1. In4AlAsSb4 (space group R3m, No. 160): rMS-RPBEl (remark: doubtful: it includes the strain energy of another functional's geometry) heat of formation -0.12 eV atom⁻¹
2. HfTeSe (space group C2/m, No. 12), -0.75% biaxial strain in the (100) plane: r2SCAN+D3(BJ) lowest ω_opt(Γ) (< 0 if imaginary) 58.24 cm-1
3. Hf3Rh6Zn2Ga (space group Immm, No. 71): PBEsol (remark: without LO-TO splitting) highest optical phonon frequency at Γ 207 cm-1
4. Sn2Te (space group P63/mmc, No. 194): HSE06 volume 30.0 A^3/atom
5. Cr7Ge (space group Pm-3): RPA@r2SCAN (remark: doubtful: it includes the strain energy of another functional's geometry) heat of formation 0.01 eV atom⁻¹
6. K2Na2SnO4 (space group C2/m, No. 12): r2SCAN+D3(BJ) volume 15.6 A^3/atom
7. Ti4InO2S (space group P-6m2, No. 187), on the lattice of Ti4InN2S: r²SCAN average distance from each atom to its closest neighbor 2.261 angstrom, mean bond length between the O site and its 6 nearest neighbours 2.116 angstrom
8. indium oxide chloride (space group Pmmn, No. 59): M06-2X calculated minimum direct energy gap 7.385 eV
9. BaSrN2Cl (space group P-1, No. 2): PBEsol longitudinal sound speed in the polycrystalline material 4.030 km/s, aggregate shear-wave velocity VS 2.172 km/s, θD from the mean sound velocity 262.2 K
10. BaCa2Bi2 (space group P-3m1): r²SCAN harmonic average of the effective mass of holes over crystal directions 0.415 m_0
11. Zr8In (space group I4/mmm, No. 139): PET-OMat-S (machine-learned potential) B0 85 GPa
12. NbVW (space group P-3m1), +5.4% shear strain between [0001] and [1-100]: SevenNet-0 (machine-learned potential) (remark: without LO-TO splitting) highest optical phonon frequency at Γ 216 cm-1